DFT results

Calculations on Ni11 Zr9 (space group I4/m, no. 87) (crystal structure from r2SCAN) with PBEsol + Boltzmann transport with a constant mean free path (remark: the same calculation in r2SCAN missed its lab check) yield an ordinary weak-field Hall coefficient at 295 K (negative if electron-like) (field along a) of 3.28 ×10⁻¹⁰ m³/C, an ordinary weak-field Hall coefficient at 295 K (negative if electron-like) (field along c) of 5.11 ×10⁻¹⁰ m³/C and an ordinary weak-field Hall coefficient at 295 K (negative if electron-like) (averaged over directions) of 3.89 ×10⁻¹⁰ m³/C. With PBEsol + non-self-consistent spin-orbit coupling, we obtain for Pt (space group Fm3̄m, no. 225) (remark: not checked against measurements) a bulk ballistic conductance per area at 300 K (along [1-10]) of 1.76 ×10¹⁵ S/m². With B2GP-PLYP-D3(BJ)//ωB97X-D3(BJ), we obtain for the gas-phase reaction e + SiOCl(OH) → SiO(OH) + Cl⁺ + 2e (remark: not checked against measurements) a thermochemical threshold energy at 0 K of 17.31 eV. Calculations on an In atom (bonded to 6 O; 2.37 Å from the defect) at an O vacancy holding one H (charge +1; as H on metal; the missing O was bonded to 1 In and 3 Ga; nearest metals Ga at 1.6 Å, Ga at 2.3 Å, In at 2.4 Å, Ga at 2.5 Å and Ga at 3.1 Å) in amorphous InGaZnO_x (In/Ga/Zn molar ratio 1/3/2) with r²SCAN (remark: not checked against measurements; a learned potential made the glass; without the cell's charged background, about 0.2 eV higher per unit of positive charge; with the core hole its sign may differ) yield an initial-state In 1s binding-energy shift (relative to its element's mean in the defect-free film) of 0.18 eV and an initial-state In 1s binding-energy shift (relative to the same atom without the defect) of 0.04 eV. With rev-vdW-DF2, we obtain for the reaction CO2* → CO* + O* on Rh(111) precovered with 9.9 O per nm² (1.01 nm² cell) (remark: this method missed its lab check on clean surfaces' barriers; the layer rearranges into a higher form than its reference, and a lower one may exist; the search may have missed a lower arrangement of the layer) an activation barrier from the adsorbed reactant of 2.29 eV, a reverse activation barrier from the separately adsorbed products of 0.91 eV, an energy of the transition state relative to the gas-phase reactant of 2.08 eV and an energy of the transition state less that on the clean surface, both relative to the gas of 1.77 eV. Calculations on the reaction Si-N + H2O → Si-OH + H-N of one molecule with one Si-N bond in Si₄O₅N₂ (amorphous) (one representative bond, length 1.76 Å, reacting Si center with 3 O and 1 N neighbors, departing N with 3 Si at 111° and 119° relative to the bond) with r2SCAN+rVV10 (remark: a learned potential made the glass; the highest of 2 saddles) yield a zero-point correction to the transition-state energy (relative to the free gas and the empty glass) of 0.01 eV. With r2SCAN+rVV10, we obtain for the band of the C-H stretch of CH3 bonded to N (the higher in wavenumber of 2 such; 2 modes per cell) at the reacting site before the step NMe2* + H* → HNMe2 (earlier: HNMe2 dissociates at a bond to H) on clean (0001) surface of ruthenium (simulation cell of 1.0 nm²) (remark: such values missed their lab check in r2SCAN+rVV10) a harmonic wavenumber of the band's lowest mode of 2977 cm-1 and a harmonic wavenumber of the band's highest mode of 2983 cm-1. Calculations on an O atom (bonded to 3 In and 1 Zn; 3.43 Å from the defect) at interstitial H (charge -1; as a hydroxyl; nearest metals Zn at 2.6 Å, In at 2.8 Å, In at 2.9 Å, In at 3.1 Å and In at 3.1 Å) in amorphous In-Ga-Zn oxide (In:Ga:Zn = 5:1:3) with HSE06 on r2SCAN geometries (remark: such values missed their lab check; a learned potential made the glass; metals trap two of the electrons, and in HSE06 such forms are almost never as stable as charge +1; includes a lasting rearrangement of the glass) yield a quadrupole coupling C_Q of ¹⁷O of -2.39 MHz. With HSE06, we obtain for a cobalt-for-germanium substitution (Co(Ge)) in rutile GeO₂ (ground-state configuration in each charge state) (remark: the supercell may bias an open shell's anisotropy; not checked against measurements) a change in formation energy at a hydrostatic volume change of -1.5% (charge 0) of -53 meV, a change in formation energy at a hydrostatic volume change of +1.5% (charge 0) of 50 meV, a change in formation energy at -2% biaxial strain in the (001) plane (charge 0) of -128 meV, a change in formation energy at +2% biaxial strain in the (001) plane (charge 0) of 116 meV, a change in formation energy at -1% strain under uniaxial stress along [100] (charge 0) of -17 meV and a change in formation energy at +1% strain under uniaxial stress along [100] (charge 0) of 16 meV. Calculations on a free-standing wire, 0.86 nm across and running along [111], of W (space group Im3̄m, no. 229) (10-atom repeat unit, axial transport at 300 K) with RPBE on rescaled r2SCAN geometries (remark: not checked against measurements) yield a ballistic conductance (Fermi level shifted by -0.2 eV) of 9.37 G₀, a ballistic conductance (Fermi level shifted by -0.1 eV) of 9.34 G₀, a ballistic conductance (Fermi level shifted by +0.1 eV) of 12.0 G₀ and a ballistic conductance (Fermi level shifted by +0.2 eV) of 12.3 G₀. With binary-encounter-Bethe (BEB) theory on Hartree-Fock orbitals with an ωB97M-V threshold, we obtain for gaseous GeCl2(NEtMe) (name: dichloro(ethylmethylamido)germanium) (remark: not checked against measurements; its ionization threshold is unsure) a total electron-impact ionization cross section at 10 eV of 0.219 Å², a total electron-impact ionization cross section at 12 eV of 0.602 Å², a total electron-impact ionization cross section at 15 eV of 2.31 Å², a total electron-impact ionization cross section at 20 eV of 6.59 Å², a total electron-impact ionization cross section at 30 eV of 12.8 Å² and a total electron-impact ionization cross section at 50 eV of 18.0 Å². Calculations on a carbon-for-oxygen substitution (C(O)) in rock-salt MgO (charge 0, spin 1, about D3d symmetry, nucleus: Mg with 5 O at 2.04 to 2.14 Å and 1 C at 2.18 Å, 2.18 Å from the atom with the most spin, mean of 6 alike) with PBEsol on HSE06 geometries yield a quadrupole coupling eQVzz/h of ²⁵Mg of -4.88 MHz and a net spin on the atom (in its Voronoi cell) of 0.042 electrons. Calculations on antimony-doped SnO₂ (space group P42/mnm) with 4.17% of the tin substituted (1.1×10²¹ dopant atoms/cm³) (periodically repeated neutral dopants, lattice constants fixed at the undoped r2SCAN values, no SOC) with HSE06 on r2SCAN geometries (remark: not checked against measurements) yield a Fermi level above the conduction band edge (undoped host with as many electrons in jellium) of 1.356 eV. With HSE06, we obtain for a nitrogen–nitrogen defect pair (N(O)–N(O)) in α-quartz SiO₂ (charge +1, spin 1/2, about C1 symmetry, nucleus: Si with 3 O at 1.58 to 1.61 Å and 1 N at 1.81 Å, 1.81 Å from the atom with the most spin) (remark: the isotropic part lacks core polarization) a principal ²⁹Si hyperfine value (smallest in size) of 12.0 MHz, a principal ²⁹Si hyperfine value (middle in size) of 13.5 MHz and a principal ²⁹Si hyperfine value (largest in size) of 14.3 MHz. With r2SCAN-D4//ωB97X-D3(BJ), we obtain for O atom elimination from SnOF upon gas-phase electron capture to leave the SnF⁻ anion (remark: not checked against measurements) a thermochemical threshold energy at 0 K of 2.39 eV. Calculations on the gas-phase dissociative electron attachment e⁻ + Al(SiMe3)Cl2 → AlCl2⁻ + SiMe3 with ωB97M-V//ωB97X-D3(BJ) (remark: not checked against measurements) yield a thermochemical threshold energy at 0 K of 0.75 eV.